DFT results

A neutral missing nitrogen atom (site 6 of 8) in monoclinic ordered Ge1.5Si1.5N4 in No. 9 (28 atoms per supercell) was studied in DFT (r2SCAN), where its M_tot per cell equals 1 μ_B and its largest on-site spin moment equals 0.079 μ_B.

The (11-20) surface of Zr2PtPdGa2 in P-6m2 (6.7 Å film) was studied in hybrid DFT (HSE06), where its DOS within ~0.2 eV of EF equals 0.617 states/eV per atom.

The (1 1 0) face of cubic CuPdIrTi in No. 216 (d_slab = 10.7 Å) was studied in DFT (PBEsol), where its γ_surf equals 2.2 J m-2.

Within DFT (LDA), the (100) surface of RuFeSi in Cmcm (7.6 Å film) (remark: doubtful: it includes the strain energy of another functional's geometry) is found to have a γ_surf of 2.9 J m-2.